Calculated properties

compound  space group  case  method  lowest optical phonon at the zone centre (negative if imaginary) [cm⁻¹]
AlGaPSb  Pmm2, orthorhombic  -1% biaxial strain parallel to (010)  PET-OMat-S+D3(BJ) (machine-learned potential)  67.65
SnSiGe2  P-4m2  -3% uniaxial strain along [100]  GFN1-xTB (tight binding)  45.58
calcium zirconate (CaZrO₃)  P4mm, tetragonal  -  SevenNet-0 (machine-learned potential)  77.29
wurtzite cadmium selenide  -  +2% [0001] uniaxial strain, lateral dimensions fixed  PET-OMat-S (machine-learned potential)  38.65
MoSi2-type AlAu₂  -  -  EAM (force field)  95.27
alpha-germanium selenide  Pnma, orthorhombic  -2% biaxial strain parallel to (100)  rVV10  22.18
molybdenum mononitride (MoN)  P6₃/mmc, hexagonal  +2% (0001) biaxial strain, out-of-plane dimension fixed  DFT-LDA  110.3
InBP₂  P4̄m2, tetragonal  +1% biaxial strain parallel to (001)  DFT (PBE)  117.3